Relaxed structures from a DFT study of Si substituting for Hf at the (110) twin boundary in monoclinic HfO2

They can include metastable forms and reference structures, such as a clean host or a free molecule. Learned potentials proposed many of the starting structures, and made any amorphous part.

A periodic cell (Hf107O216Si), relaxed in r2SCAN:
324
Lattice="9.7484 7.2311 0 -6.1364 7.2311 0 0 0 32.7046" pbc="T T T"
O -1.813 2.74 -0.002
O 3.486 2.733 0.003
Hf -4.007 5.034 0.031
Hf 1.285 5.035 0.025
Hf 6.583 5.033 0.029
O -2.401 6.507 0.018
O 2.892 6.506 0.015
O 8.19 6.506 0.017
O 2.641 9.969 -0.001
O -5.075 6.712 0.33
O 0.218 6.711 0.329
O 5.513 6.71 0.324
O -2.862 4.64 1.696
O -0.199 4.564 1.692
O 2.432 4.634 1.689
O 5.095 4.563 1.692
O 4.255 11.798 1.693
O 1.591 11.867 1.692
Hf -1.363 6.334 1.819
Hf 3.933 6.332 1.814
Hf 3.092 13.565 1.817
O -3.944 8.82 1.873
O 1.35 8.821 1.871
O 6.65 8.821 1.864
Hf -1.467 2.903 2.052
Hf 3.826 2.902 2.06
Hf 2.983 10.136 2.054
O -0.434 1.157 2.165
O -1.277 8.387 2.162
O 4.019 8.389 2.152
O -5.034 6.591 3.212
O 0.26 6.589 3.207
O 5.557 6.591 3.198
Hf -4.071 4.83 3.433
Hf 1.226 4.828 3.421
Hf 0.38 12.059 3.429
Hf 1.178 1.367 3.62
Hf 0.332 8.598 3.615
Hf 5.627 8.6 3.601
O -2.364 6.104 3.661
O 2.935 6.097 3.653
O 2.094 13.325 3.655
O -0.033 3.113 3.809
O -0.879 10.343 3.813
O 1.782 10.319 3.847
O 4.416 10.346 3.806
O 7.081 10.322 3.842
O 2.626 3.085 3.851
O -0.204 0.897 5.309
O -1.054 8.128 5.305
O 4.246 8.127 5.288
O -3.702 8.189 5.296
O 1.598 8.17 5.272
O 6.897 8.176 5.254
O -4.014 5.204 5.447
O 1.282 5.2 5.433
O 6.568 5.209 5.436
Hf -1.413 2.655 5.506
Hf -2.26 9.891 5.532
Hf 3.035 9.892 5.516
Hf -2.316 6.451 5.678
Hf 2.981 6.455 5.673
Hf 8.279 6.452 5.671
O -1.365 4.667 5.953
O 3.917 4.671 5.956
O 3.076 11.901 5.965
O 0.307 2.905 6.779
O -0.54 10.143 6.774
O 4.753 10.138 6.761
Hf 5.68 8.349 7.018
Hf 1.24 1.13 7.079
Hf 0.384 8.353 7.054
Hf 0.333 4.913 7.201
Hf 5.614 4.924 7.22
Hf 4.779 12.144 7.232
O 2.97 2.353 7.349
O 2.107 9.577 7.307
O 7.401 9.584 7.295
O -0.884 6.671 7.432
O 4.398 6.702 7.433
O 3.573 13.921 7.447
O -3.539 6.632 7.482
O 1.758 6.603 7.479
O 7.05 6.63 7.459
O -1.054 4.428 8.902
O 1.568 4.448 8.933
O -3.701 4.467 8.887
O 4.208 4.492 8.888
O 0.735 11.706 8.885
O 3.39 11.653 8.908
O 5.721 8.727 9.046
O 1.283 1.557 9.133
Hf -2.28 6.184 9.118
Hf 3.012 6.204 9.138
Hf 8.304 6.172 9.109
O 0.437 8.711 9.066
Hf -2.312 2.733 9.304
Hf 2.126 9.982 9.319
Hf 3.031 2.742 9.375
O -2.214 8.169 9.569
O 3.076 8.206 9.6
O 8.365 8.185 9.569
O 3.818 13.624 10.438
O -0.61 6.393 10.486
O 4.642 6.434 10.514
Hf 0.317 4.653 10.583
Hf 5.65 4.659 10.678
Hf 4.84 11.891 10.702
Hf 4.791 8.467 10.836
Hf 0.297 1.153 10.87
O 1.992 5.924 10.924
O -3.264 5.962 10.88
O 7.306 5.99 10.88
Hf -0.562 8.482 10.882
O -1.641 10.219 10.873
O -0.867 2.982 11.021
O 3.584 10.219 11.045
O 0.944 10.203 11.088
O 6.241 10.164 11.066
O 1.82 2.922 11.289
O -4.736 7.8 12.5
O 0.82 8.084 12.491
O -1.74 7.973 12.597
O 3.421 8.145 12.579
O 5.99 8.095 12.561
O 8.614 8.13 12.569
O 5.789 4.908 12.729
Hf 2.167 9.839 12.733
O 5.004 12.09 12.73
Si 2.002 3.495 12.833
O 0.687 4.527 12.795
Hf 2.237 6.494 12.845
Hf 7.437 9.843 12.755
Hf 7.444 6.307 12.872
Hf -3.107 6.421 12.862
O -2.017 4.63 13.033
O 3.193 4.559 13.024
O 2.366 11.817 13.068
O 1.901 2.553 14.149
Hf 0.41 0.971 14.278
Hf -0.497 8.267 14.299
O 0.916 6.457 14.415
Hf 4.886 8.254 14.392
O 1.04 9.686 14.438
O -0.817 2.687 14.499
O 6.258 6.519 14.548
O 3.6 6.567 14.53
O 6.341 9.742 14.471
O 3.642 9.929 14.503
Hf 3.945 12.045 14.531
Hf -0.601 4.81 14.607
Hf 4.754 4.756 14.571
O -4.317 6.517 14.573
O 2.774 13.802 14.566
O -1.702 6.583 14.693
O -1.595 9.909 14.861
O 3.049 4.559 15.904
O -2.17 4.494 15.988
O 2.273 11.743 15.953
O 1.173 1.145 16.244
Hf 2.813 2.545 16.245
Hf -3.18 6.211 16.248
Hf 7.406 6.221 16.232
Hf 2.032 6.292 16.197
Hf 1.906 9.746 16.308
Hf 7.209 9.73 16.345
O 0.408 4.902 16.368
O 5.704 4.914 16.369
O 0.393 8.093 16.379
O 5.652 8.204 16.386
O 4.891 12.089 16.364
O 3.026 8.076 16.601
O -2.359 8.048 16.739
O 8.298 8.053 16.655
O 1.598 2.933 17.973
O -1.078 2.991 18.002
O 0.72 10.139 17.959
O 6.032 10.148 18.001
O -1.938 10.231 17.977
O 3.357 10.218 18.008
Hf 0.106 1.241 18.112
Hf -0.761 8.436 18.125
O -3.498 5.961 18.228
O 1.823 5.964 18.185
O 7.105 5.956 18.21
Hf 4.535 8.451 18.161
Hf 0.184 4.643 18.412
Hf 5.455 4.649 18.408
Hf 4.616 11.879 18.409
O -0.837 6.398 18.547
O 3.619 13.652 18.504
O 4.463 6.415 18.555
O -2.382 8.202 19.542
O 2.884 8.199 19.511
O 8.207 8.21 19.511
Hf 2.775 2.721 19.72
Hf 1.916 9.961 19.734
Hf 7.228 9.957 19.754
Hf 2.821 6.19 19.937
Hf 8.127 6.207 19.936
O 1.063 1.474 19.963
Hf -2.466 6.193 19.951
O 0.214 8.708 19.972
O 5.512 8.703 19.987
O -1.262 4.426 20.14
O 4.03 4.428 20.129
O 3.186 11.675 20.126
O 1.379 4.464 20.182
O 0.531 11.679 20.177
O 5.825 11.679 20.191
O -3.753 6.608 21.593
O 1.541 6.609 21.589
O 6.838 6.607 21.584
O -1.099 6.654 21.637
O 4.191 6.656 21.628
O 3.355 13.891 21.627
O 2.707 2.344 21.755
Hf 0.107 4.888 21.846
Hf 5.4 4.887 21.839
O 1.873 9.569 21.752
O 7.165 9.563 21.765
Hf 4.559 12.119 21.844
Hf 1.004 1.109 21.99
Hf 0.158 8.337 21.992
Hf 5.451 8.332 22.006
O 0.061 2.882 22.296
O -0.777 10.115 22.299
O 4.516 10.113 22.301
O -1.625 4.64 23.089
O 3.671 4.642 23.084
O 2.826 11.871 23.082
Hf -2.552 6.429 23.367
Hf 2.742 6.429 23.362
Hf 8.039 6.43 23.362
Hf -2.504 9.867 23.542
Hf 2.792 9.866 23.545
Hf -1.658 2.634 23.552
O -4.275 5.198 23.638
O 1.022 5.197 23.638
O 6.314 5.201 23.634
O -0.446 0.868 23.762
O -3.935 8.15 23.794
O -1.29 8.101 23.762
O 4.007 8.098 23.762
O 6.655 8.146 23.801
O 1.36 8.151 23.794
O 2.363 3.067 25.212
O 1.521 10.299 25.211
O 6.816 10.298 25.214
O -0.286 3.112 25.26
O -1.128 10.343 25.259
O 4.166 10.342 25.259
Hf 0.927 1.347 25.445
O -2.596 6.027 25.384
O 2.701 6.027 25.382
O 7.997 6.024 25.38
Hf 0.084 8.579 25.444
Hf 5.379 8.579 25.449
Hf 0.98 4.788 25.648
Hf 6.273 4.788 25.644
Hf 5.432 12.018 25.648
O -5.25 6.57 25.922
O 0.044 6.57 25.92
O 5.34 6.571 25.922
O -0.757 1.108 26.768
O -1.597 8.339 26.769
O 3.698 8.339 26.77
Hf -1.722 2.881 27.008
Hf 3.573 2.88 27.006
Hf 2.73 10.112 27.006
O 1.894 1.602 27.222
Hf -1.67 6.322 27.177
Hf 3.625 6.322 27.176
O 1.053 8.833 27.221
O 6.348 8.833 27.224
Hf 2.783 13.553 27.175
O -3.121 4.606 27.42
O -0.471 4.558 27.391
O 2.174 4.606 27.419
O 4.823 4.558 27.39
O 1.332 11.838 27.418
O 3.982 11.789 27.39
O -5.594 6.723 28.901
O -2.924 6.716 28.865
O -0.299 6.722 28.902
O 2.371 6.715 28.865
O 4.996 6.723 28.902
O 7.665 6.716 28.864
O -1.847 2.588 29.042
O 3.447 2.588 29.041
O 2.605 9.82 29.04
Hf 0.919 5.008 29.075
Hf 6.214 5.008 29.075
Hf 5.372 12.24 29.076
Hf -4.373 8.492 29.22
Hf 0.922 8.492 29.219
Hf 6.216 8.492 29.22
O 0.759 2.999 29.438
O -0.082 10.23 29.438
O 5.213 10.23 29.439
O -0.62 4.843 30.728
O 4.672 4.842 30.723
Hf -1.778 6.538 30.676
Hf 3.517 6.537 30.674
Hf 8.812 6.538 30.674
O 3.83 12.073 30.723
O -3.317 5.133 30.811
O 1.98 5.13 30.809
O 1.137 12.364 30.809
Hf -0.826 2.742 30.877
O -3.175 8.269 30.916
O 2.12 8.27 30.915
O 7.415 8.269 30.915
Hf -1.668 9.973 30.878
Hf 3.626 9.974 30.876
O 0.323 0.982 30.957
O -0.519 8.213 30.957
O 4.775 8.214 30.956
O 0.792 3.067 32.329
O -0.049 10.299 32.326
O 5.244 10.3 32.327
Hf 1.821 1.371 32.593
Hf 0.977 8.602 32.591
Hf 6.271 8.602 32.587

A periodic cell (Hf107O216Si), relaxed in r2SCAN:
324
Lattice="9.7484 7.2311 0 -6.1364 7.2311 0 0 0 32.7046" pbc="T T T"
Hf -4.074 6.729 0.043
Hf 1.22 6.729 0.047
Hf 6.514 6.728 0.043
O -1.785 4.394 0.069
O 3.51 4.392 0.07
O -2.498 8.265 0.088
O 2.795 8.268 0.089
O 8.09 8.268 0.086
O 2.669 11.623 0.07
O 0.977 1.178 0.362
O 0.135 8.409 0.366
O 5.43 8.408 0.364
O -2.916 6.335 1.72
O -0.251 6.26 1.74
O 2.379 6.334 1.72
O 5.043 6.26 1.741
O 7.674 6.334 1.717
O 4.204 13.492 1.736
Hf -0.578 0.8 1.867
O 2.144 3.286 1.926
Hf -1.422 8.03 1.876
Hf 3.874 8.03 1.871
O 1.302 10.519 1.929
O 6.598 10.519 1.925
Hf -1.512 4.602 2.116
Hf 3.781 4.6 2.118
Hf 2.941 11.835 2.117
O -0.498 2.846 2.251
O -1.343 10.074 2.255
O 3.954 10.078 2.251
O 1.056 1.054 3.249
O 0.215 8.284 3.248
O 5.509 8.287 3.248
Hf -4.117 6.525 3.467
Hf 1.174 6.522 3.472
Hf 6.469 6.522 3.466
Hf 1.123 3.061 3.664
O -2.408 7.777 3.719
O 2.886 7.779 3.71
O 8.182 7.78 3.707
Hf 0.283 10.29 3.665
Hf 5.574 10.296 3.66
O -2.724 4.794 3.903
O -0.088 4.816 3.868
O 2.569 4.79 3.903
O 5.208 4.809 3.867
O 1.729 12.027 3.904
O 4.365 12.051 3.866
O 2.391 2.638 5.32
O 1.549 9.874 5.319
O 6.846 9.878 5.32
O -0.26 2.592 5.361
O -1.096 9.804 5.378
O 4.192 9.832 5.354
O -4.083 6.913 5.491
O 1.207 6.913 5.493
O 6.511 6.916 5.482
Hf -1.467 4.361 5.568
Hf 3.829 4.356 5.568
Hf 2.98 11.59 5.569
Hf -2.377 8.147 5.748
Hf 2.919 8.15 5.724
Hf 8.218 8.15 5.72
O -1.436 6.369 6.033
O 3.852 6.361 6.021
O 3.021 13.6 6.029
O 0.252 4.609 6.823
O 5.553 4.612 6.802
O 4.7 11.848 6.831
Hf 1.181 2.818 7.099
Hf 0.32 10.042 7.105
Hf 5.624 10.052 7.084
Hf -5.016 6.625 7.265
Hf 0.267 6.615 7.284
Hf 5.569 6.614 7.268
O 2.918 4.021 7.368
O -2.41 4.07 7.363
O 2.045 11.269 7.362
O -0.094 1.147 7.496
O -3.585 8.319 7.55
O 1.691 8.333 7.523
O 7.003 8.332 7.527
O 4.351 8.388 7.476
O -0.975 8.376 7.562
O 1.539 6.174 8.925
O 4.19 6.15 8.946
O 6.835 6.17 8.937
O -1.116 6.131 9.018
O -3.758 6.249 9.025
O 3.341 13.352 8.971
O 1.198 3.213 9.109
O 5.651 10.448 9.101
O 0.321 10.454 9.117
Hf 2.971 7.886 9.159
Hf 8.267 7.89 9.165
Hf -2.318 7.91 9.256
Hf -2.355 4.432 9.377
Hf 2.929 4.469 9.372
Hf 2.048 11.654 9.367
O -1.433 2.662 9.643
O 3.007 9.884 9.641
O -2.351 9.866 9.748
O 0.207 0.873 10.542
O -0.67 8.13 10.543
O 4.645 8.121 10.513
Hf -5.038 6.294 10.665
Hf 5.616 6.348 10.729
Hf 0.333 6.355 10.755
Hf 0.28 2.932 10.915
O 2.007 7.627 10.933
O 7.292 7.644 10.928
Hf 4.726 10.128 10.905
O 4.343 4.716 11.042
Hf -0.597 10.155 10.982
O -3.558 4.597 11.119
O -0.93 4.675 11.145
O 1.735 4.667 11.103
O 3.5 11.885 11.069
O 0.867 11.852 11.159
O -3.359 7.601 11.281
O -1.157 2.499 12.61
O 1.392 2.744 12.637
O 0.756 9.723 12.575
O 3.383 9.772 12.639
O 5.965 9.769 12.614
O -1.777 10.016 12.742
Hf -2.341 4.167 12.797
Hf 2.929 4.22 12.805
O -4.807 6.234 12.773
O 0.481 6.616 12.772
O 5.789 6.597 12.767
Hf 2.123 11.426 12.791
Si -3.47 7.209 12.878
Hf 7.486 7.925 12.919
Hf 2.203 7.952 12.928
O 2.365 13.434 13.118
O 3.2 6.204 13.17
O -2.194 6.264 13.2
O -4.053 8 14.223
Hf 0.408 2.75 14.429
Hf -0.427 9.928 14.395
O -3.398 4.149 14.545
O -0.815 4.379 14.487
Hf 4.89 9.902 14.473
O 1.055 11.397 14.52
O -0.738 0.984 14.612
O 1.897 4.202 14.584
Hf 4.791 6.471 14.637
Hf -0.511 6.55 14.64
O 1.034 8.204 14.59
O 3.658 8.229 14.633
O 6.322 8.194 14.592
O 3.625 11.554 14.628
Hf 3.893 13.648 14.648
O 4.504 4.385 14.786
O -1.511 8.285 14.85
O -2.146 6.188 16.022
O 2.304 13.426 16.03
O 3.184 6.236 16.087
Hf -3.135 7.98 16.195
O 1.344 2.449 16.347
Hf 2.146 7.936 16.293
Hf 7.455 7.941 16.289
Hf -2.477 4.219 16.389
Hf 2.884 4.214 16.364
O -4.822 6.629 16.367
O 0.487 6.551 16.422
O 5.788 6.594 16.436
Hf 1.959 11.404 16.386
O 5.752 9.828 16.469
O 0.46 9.857 16.486
O -1.316 2.547 16.618
O 3.104 9.746 16.688
O -2.231 9.752 16.798
O 1.633 4.539 18.007
O -3.659 4.605 18.037
O -1.017 4.661 18.062
O 4.283 4.686 18.104
O 0.804 11.852 18.06
O 3.44 11.91 18.058
Hf 0.176 2.88 18.174
O -3.375 7.609 18.213
Hf -0.68 10.131 18.221
Hf 4.606 10.132 18.219
O 1.872 7.64 18.276
O 7.178 7.669 18.268
Hf -5.043 6.342 18.437
Hf 0.228 6.327 18.462
Hf 5.53 6.341 18.47
O 0.083 0.859 18.593
O -0.747 8.091 18.645
O 4.524 8.098 18.629
O -1.479 2.651 19.546
O -2.338 9.878 19.605
O 2.954 9.889 19.581
Hf -2.451 4.406 19.8
Hf 2.832 4.404 19.795
Hf 1.998 11.651 19.808
O 1.118 3.152 20.035
Hf -2.412 7.872 19.98
Hf 2.885 7.874 20.007
Hf 8.188 7.88 20.008
O 5.583 10.395 20.046
O 0.284 10.405 20.059
O -3.861 6.146 20.227
O -1.205 6.105 20.201
O 1.433 6.123 20.234
O 4.088 6.12 20.217
O 6.737 6.154 20.248
O 3.258 13.355 20.192
O -3.691 8.288 21.65
O -0.197 1.118 21.692
O -1.039 8.341 21.7
O 1.603 8.287 21.654
O 6.903 8.3 21.654
O 4.256 8.351 21.703
O -2.506 4.016 21.817
O 2.777 4.024 21.819
O 1.939 11.258 21.828
Hf -5.123 6.579 21.896
Hf 0.166 6.574 21.901
Hf 5.46 6.578 21.906
Hf 1.067 2.793 22.056
Hf 0.22 10.023 22.065
Hf 5.519 10.025 22.066
O 0.131 4.57 22.369
O 5.425 4.575 22.374
O 4.588 11.806 22.366
O -1.561 6.326 23.152
O 3.733 6.332 23.158
O 2.895 13.565 23.15
Hf -2.488 8.118 23.421
Hf 2.805 8.12 23.431
Hf 8.103 8.119 23.43
Hf -1.594 4.324 23.613
Hf 3.697 4.326 23.61
Hf 2.859 11.56 23.614
O -4.211 6.888 23.699
O 1.082 6.889 23.702
O 6.379 6.894 23.703
O -0.383 2.556 23.832
O -1.227 9.79 23.832
O 4.069 9.793 23.835
O 2.265 2.609 23.861
O 1.424 9.84 23.866
O 6.718 9.843 23.864
O -2.867 4.76 25.283
O -0.223 4.8 25.327
O 2.427 4.76 25.282
O 5.071 4.802 25.329
O 1.586 11.993 25.282
O 4.231 12.034 25.329
O -2.533 7.723 25.45
Hf 0.99 3.04 25.508
O 2.759 7.725 25.454
O 8.056 7.724 25.453
Hf 0.146 10.272 25.51
Hf 5.442 10.273 25.512
Hf -4.254 6.486 25.707
Hf 1.038 6.484 25.709
Hf 6.332 6.485 25.71
O 0.943 1.033 25.988
O 0.102 8.264 25.988
O 5.396 8.265 25.989
O -0.681 2.807 26.86
O -1.523 10.038 26.86
O 3.772 10.039 26.862
Hf -1.66 4.575 27.075
Hf 3.634 4.575 27.075
Hf 2.793 11.807 27.076
Hf -1.609 8.016 27.246
Hf 3.686 8.016 27.249
Hf 8.982 8.016 27.249
O 1.966 3.284 27.284
O 1.124 10.516 27.284
O 6.42 10.515 27.285
O -3.066 6.305 27.484
O -0.412 6.253 27.456
O 2.229 6.305 27.485
O 4.882 6.254 27.458
O 7.524 6.305 27.485
O 4.041 13.486 27.458
O -2.857 8.4 28.947
O 2.438 8.4 28.948
O 7.734 8.4 28.948
O 0.606 1.165 28.983
O -0.235 8.396 28.983
O 5.059 8.396 28.984
O -1.822 4.317 29.113
O 3.473 4.317 29.113
Hf -4.304 6.701 29.139
Hf 0.99 6.701 29.14
Hf 6.285 6.7 29.14
O 2.631 11.548 29.114
Hf 1.797 2.967 29.277
Hf 0.955 10.198 29.277
Hf 6.25 10.198 29.277
O 0.78 4.699 29.494
O 6.075 4.698 29.495
O 5.233 11.93 29.494
Hf -1.743 8.234 30.773
Hf 3.552 8.234 30.773
Hf 8.848 8.234 30.772
O -0.528 6.561 30.894
O 4.768 6.56 30.897
O -3.23 6.778 30.874
O 2.064 6.779 30.876
O 7.361 6.777 30.875
O 3.926 13.792 30.895
O -2.305 2.737 30.956
O 0.347 2.688 31.001
O 2.99 2.737 30.956
Hf -0.799 4.442 30.952
Hf 4.496 4.441 30.953
O -0.494 9.918 31.002
O 4.8 9.919 31.002
O 2.148 9.968 30.956
Hf 3.654 11.673 30.953
O 0.821 4.738 32.394
O 6.116 4.737 32.395
O 5.275 11.969 32.393
Hf 1.843 3.03 32.642
Hf 1.003 10.259 32.644
Hf 6.297 10.26 32.642

A periodic cell (Hf107O216Si), relaxed in r2SCAN:
324
Lattice="9.7484 7.2311 0 -6.1364 7.2311 0 0 0 32.7046" pbc="T T T"
O -1.869 4.445 0.024
O 3.426 4.445 0.027
O -2.362 8.127 0.044
O 2.933 8.127 0.043
O 8.227 8.128 0.043
O 2.586 11.674 0.025
Hf -3.99 6.696 0.095
Hf 1.305 6.697 0.095
Hf 6.599 6.696 0.094
O 1.09 1.145 0.373
O 0.248 8.377 0.373
O 5.543 8.376 0.373
O -0.187 6.241 1.735
O 5.108 6.238 1.735
O 7.742 6.306 1.75
O 4.267 13.47 1.735
O -2.847 6.308 1.752
O 2.447 6.308 1.753
Hf -0.503 0.776 1.855
O 2.221 3.247 1.909
Hf -1.346 8.007 1.856
Hf 3.949 8.007 1.856
O 1.379 10.478 1.906
O 6.675 10.479 1.905
Hf -1.457 4.577 2.084
Hf 3.836 4.576 2.088
Hf 2.995 11.807 2.085
O -0.399 2.84 2.151
O -1.241 10.072 2.152
O 4.053 10.071 2.151
O 0.269 8.265 3.25
O 5.564 8.264 3.246
O 1.109 1.033 3.251
Hf -4.056 6.507 3.477
Hf 1.239 6.508 3.478
Hf 6.532 6.505 3.475
Hf 0.353 10.275 3.648
Hf 5.65 10.273 3.646
Hf 1.196 3.043 3.653
O -2.352 7.791 3.69
O 2.946 7.787 3.692
O 8.238 7.786 3.686
O -0.016 4.783 3.835
O 5.275 4.782 3.839
O 4.436 12.01 3.837
O -2.647 4.763 3.875
O 2.646 4.762 3.88
O 1.803 11.991 3.876
O -0.187 2.576 5.33
O 2.463 2.627 5.305
O -1.027 9.806 5.333
O 4.268 9.799 5.332
O 1.62 9.855 5.301
O 6.917 9.853 5.292
Hf -1.392 4.341 5.548
O -3.985 6.876 5.479
O 1.308 6.881 5.481
O 6.597 6.877 5.477
Hf 3.899 4.338 5.556
Hf 3.059 11.569 5.552
Hf -2.288 8.131 5.714
Hf 3.005 8.13 5.716
Hf 8.303 8.13 5.706
O 3.942 6.347 5.996
O -1.342 6.352 5.985
O 3.102 13.575 5.981
O 0.329 4.589 6.793
O 5.623 4.589 6.791
O 4.776 11.814 6.787
Hf 1.254 2.8 7.085
Hf 0.413 10.034 7.075
Hf 5.705 10.028 7.067
O -2.331 4.04 7.327
Hf -4.937 6.588 7.257
Hf 0.358 6.595 7.262
Hf 5.65 6.593 7.258
O 2.134 11.26 7.347
O 2.983 4.028 7.354
O -0.013 1.122 7.452
O -3.503 8.311 7.509
O 1.786 8.316 7.51
O 7.081 8.309 7.494
O -0.854 8.364 7.465
O 4.432 8.357 7.477
O -3.677 6.139 8.896
O -1.014 6.117 8.945
O 1.624 6.164 8.927
O 6.908 6.15 8.91
O 3.426 13.336 8.945
O 4.266 6.106 8.98
O 1.287 3.203 9.09
Hf 8.356 7.887 9.14
O 5.729 10.42 9.085
O 0.429 10.454 9.093
Hf -2.227 7.871 9.155
Hf 3.048 7.872 9.164
Hf -2.279 4.429 9.341
Hf 2.99 4.418 9.372
Hf 2.15 11.687 9.356
O -1.337 2.656 9.55
O 3.07 9.89 9.64
O -2.201 9.868 9.653
O 0.288 0.866 10.448
O -0.528 8.129 10.468
O 4.71 8.118 10.492
Hf -4.877 6.343 10.7
Hf 0.401 6.334 10.713
Hf 5.674 6.328 10.704
Hf 0.359 2.885 10.919
O -3.123 7.48 10.924
O 2.094 7.616 10.948
O 7.331 7.631 10.89
Hf -0.472 10.134 10.895
Hf 4.773 10.137 10.869
O -3.509 4.584 11.107
O 4.413 4.638 11.124
O -0.871 4.697 11.078
O 1.765 4.654 11.137
O 0.952 11.884 11.139
O 3.586 11.922 11.111
O 1.831 2.373 12.258
O -1.16 2.525 12.377
O 5.974 9.743 12.576
O 0.799 9.776 12.597
Hf -2.296 4.192 12.728
O -4.729 6.611 12.735
O 5.783 6.633 12.734
O -1.781 9.721 12.653
O 3.395 9.787 12.661
Hf 2.979 4.089 12.759
O 0.523 6.644 12.766
Hf 7.493 8.057 12.849
Hf 2.217 11.537 12.815
Hf 2.232 7.943 12.935
Hf -3.056 7.958 12.913
O 3.135 6.132 13.201
O -2.027 6.152 13.206
O 8.546 6.382 13.184
O 1.705 3.754 14.434
Hf -0.379 9.926 14.369
Hf 4.852 9.946 14.387
O -3.362 4.107 14.493
Hf 4.791 6.411 14.543
O 0.997 11.524 14.473
O 3.668 11.675 14.492
O -0.477 1.437 14.605
O 4.37 4.282 14.56
Hf -0.47 6.477 14.586
O -4.133 8.097 14.636
O 1.046 8.209 14.637
O 3.699 8.183 14.634
O 6.377 8.223 14.584
Hf 4.018 13.898 14.566
O -0.764 4.157 14.703
O -1.558 8.212 14.69
Si 0.299 2.897 14.929
O 3.15 6.13 16.019
O 8.489 6.347 15.989
O -2.05 6.116 16.062
Hf -3.079 7.795 16.31
Hf 2.182 7.861 16.3
Hf 7.342 7.924 16.339
O 0.957 2.748 16.44
Hf -2.608 4.168 16.389
Hf 2.685 4.174 16.35
O 0.537 6.44 16.38
O -4.782 6.469 16.398
O 5.744 6.496 16.382
O 5.543 9.88 16.413
O 0.231 10.015 16.387
Hf 1.851 11.527 16.355
O 2.891 9.805 16.617
O -2.448 9.73 16.731
O -1.588 2.497 16.82
O 4.154 4.632 18.049
O 0.694 11.866 18.047
O 3.303 11.899 18.036
O -3.779 4.575 18.057
O -1.142 4.638 18.12
O 1.543 4.554 18.062
Hf -0.822 10.11 18.174
Hf 4.456 10.121 18.177
Hf -0.015 2.878 18.304
O -3.617 7.687 18.277
O 1.667 7.714 18.253
O 6.941 7.691 18.302
Hf -5.193 6.325 18.428
Hf 0.105 6.312 18.418
Hf 5.376 6.307 18.437
O 4.281 8.042 18.443
O -0.99 8.033 18.45
O -0.134 0.816 18.554
O -2.434 9.864 19.603
O 2.842 9.871 19.567
O -1.612 2.632 19.659
Hf -2.607 4.393 19.809
Hf 2.717 4.375 19.799
Hf 1.861 11.618 19.79
Hf 8.025 7.835 20.013
Hf -2.556 7.856 19.989
Hf 2.733 7.859 19.974
O 0.167 10.332 19.997
O 5.448 10.325 20.012
O 1.021 3.1 20.056
O -4.009 6.114 20.216
O -1.349 6.12 20.181
O 1.289 6.125 20.195
O 3.947 6.112 20.157
O 6.577 6.112 20.228
O 3.102 13.323 20.184
O -3.827 8.26 21.639
O 1.464 8.262 21.626
O 6.754 8.26 21.648
O -0.336 1.076 21.685
O -1.173 8.314 21.67
O 4.112 8.312 21.657
O -2.693 4.024 21.822
O 2.617 4.019 21.823
O 1.778 11.234 21.804
Hf -5.269 6.54 21.89
Hf 0.027 6.543 21.879
Hf 5.32 6.546 21.894
Hf 0.08 9.992 22.037
Hf 5.371 9.989 22.045
Hf 0.925 2.756 22.076
O -0.03 4.533 22.32
O 5.267 4.534 22.315
O 4.422 11.763 22.323
O -1.691 6.3 23.133
O 3.602 6.3 23.132
O 2.754 13.525 23.134
Hf -2.622 8.082 23.41
Hf 2.665 8.084 23.403
Hf 7.963 8.082 23.417
Hf -1.735 4.293 23.597
Hf 3.563 4.291 23.599
Hf 2.716 11.519 23.591
O -4.345 6.847 23.678
O 0.95 6.847 23.672
O 6.244 6.844 23.681
O -0.519 2.527 23.807
O 2.131 2.569 23.849
O -1.36 9.758 23.798
O 1.283 9.802 23.832
O 3.933 9.752 23.796
O 6.582 9.801 23.841
O -3.005 4.725 25.252
O 2.291 4.725 25.253
O -0.358 4.769 25.298
O 4.938 4.769 25.297
O 1.448 11.953 25.251
O 4.095 11.998 25.294
O -2.666 7.679 25.422
O 2.628 7.683 25.418
O 7.924 7.68 25.425
Hf 0.855 3.005 25.502
Hf 0.014 10.234 25.491
Hf 5.309 10.234 25.492
Hf -4.386 6.441 25.691
Hf 0.909 6.443 25.688
Hf 6.204 6.44 25.694
O 0.817 0.996 25.961
O -0.025 8.227 25.956
O 5.271 8.226 25.959
O -0.835 2.762 26.795
O -1.677 9.993 26.79
O 3.618 9.992 26.79
Hf -1.793 4.539 27.048
Hf 3.503 4.538 27.049
Hf 2.661 11.768 27.046
Hf -1.739 7.979 27.215
Hf 3.555 7.979 27.212
Hf 8.851 7.978 27.218
O 1.819 3.268 27.27
O 0.975 10.498 27.265
O 6.271 10.499 27.265
O -0.537 6.216 27.426
O 4.757 6.214 27.427
O 3.916 13.444 27.426
O -3.185 6.262 27.459
O 2.11 6.263 27.457
O 7.405 6.261 27.461
O 0.475 1.166 28.928
O -2.995 8.384 28.893
O -0.367 8.398 28.927
O 2.3 8.383 28.891
O 4.928 8.397 28.927
O 7.594 8.383 28.893
O -1.893 4.224 29.073
O 3.402 4.224 29.075
Hf -4.448 6.671 29.115
Hf 0.847 6.671 29.114
Hf 6.141 6.671 29.116
O 2.561 11.454 29.072
Hf 1.71 2.914 29.271
Hf 0.869 10.146 29.267
Hf 6.163 10.145 29.267
O 0.72 4.66 29.484
O 6.015 4.66 29.484
O 5.174 11.891 29.484
O -0.719 6.488 30.685
O 4.576 6.488 30.687
Hf -1.83 8.201 30.697
Hf 3.464 8.201 30.696
Hf 8.759 8.201 30.698
O 3.734 13.719 30.686
O -3.405 6.83 30.849
O 1.89 6.83 30.848
O 7.186 6.83 30.849
Hf -0.876 4.404 30.908
Hf 4.42 4.403 30.91
Hf 3.578 11.634 30.908
O 0.277 2.641 31.004
O 2.914 2.701 30.974
O -0.564 9.872 31.003
O 2.072 9.931 30.971
O 4.731 9.871 31.003
O 7.367 9.932 30.971
O 0.735 4.751 32.365
O 6.031 4.75 32.364
O 5.189 11.982 32.364
Hf 1.772 3.062 32.642
Hf 0.931 10.292 32.639
Hf 6.225 10.292 32.638
